First-principles data

[r²SCAN] orthorhombic perovskite calcium titanium trioxide, oxygen-site arsenic (5-fold site), 1 in 24: net spin magnetisation per cell = 1 μ_B, highest spin moment of any atom = 0.387 μ_B
[r²SCAN] ZnGa₂S₄ (zinc gallium sulfide) (#111), sulfur-site arsenic, 1 in 16: net spin magnetisation per cell = 1 μ_B, highest spin moment of any atom = 0.408 μ_B
[r²SCAN] chalcopyrite silver indium ditelluride, indium-site hafnium, 1 in 8: net spin magnetisation per cell = 0.926 μ_B, highest spin moment of any atom = 0.393 μ_B
[mTASK] SrCdSbBr (R-3m), neutral H interstitial, 32-atom cell: net spin magnetisation per cell = 0.999 μ_B, highest spin moment of any atom = 0.188 μ_B
[BEEF-vdW] Rb₂K₄SbBi (#187), rubidium-site strontium (next to 3 Bi and 6 K), 12.5% Sr (remark: doubtful: the moment doesn't fit the electron count, so bands are partly filled on this k-mesh): net spin magnetisation per cell = 0.750 μ_B, highest spin moment of any atom = 0.039 μ_B
[vdW-DF-cx] Ag2CdGeS4 (Pmn21), Mo substituting for Ag, 1 in 8: net spin magnetisation per cell = 1 μ_B, highest spin moment of any atom = 0.592 μ_B
[DFT-LDA] Ga₃AlN₂P₂ (#38), aluminum-site lead, 1 in 4 (remark: doubtful): net spin magnetisation per cell = 0.004 μ_B, highest spin moment of any atom = 0.000 μ_B
[TASK] ZnAs₂ (zinc diarsenide) (#14), zinc-site manganese (site 1 of 2), 1 in 8: net spin magnetisation per cell = 5.003 μ_B, highest spin moment of any atom = 4.373 μ_B
[PBEsol+SOC] NaTaO₃ (sodium metatantalate) (#63), neutral tantalum antisite on the sodium site (4-fold site), 40-atom cell (remark: doubtful: the moment doesn't fit the electron count, so bands are partly filled on this k-mesh): net spin magnetisation per cell = 1.742 μ_B, highest spin moment of any atom = 1.096 μ_B, largest single-atom μ_orb (magnitude) = 0.289 μ_B
[r2SCAN+D3(BJ)-ATM] YAlGeO₅ (#55), germanium-site bismuth, 1 in 4 (remark: doubtful): net spin magnetisation per cell = 1 μ_B
[HSE] YCuS2 (P212121), Sb substituting for S (site 1 of 2), 1 in 16 (remark: doubtful): net spin magnetisation per cell = 0.000 μ_B, highest spin moment of any atom = 0.000 μ_B
[HISS] Ti5Te4 (I4/m), Gd substituting for Ti (12-fold site), 1 in 15: net spin magnetisation per cell = 12.95 μ_B, highest spin moment of any atom = 7.556 μ_B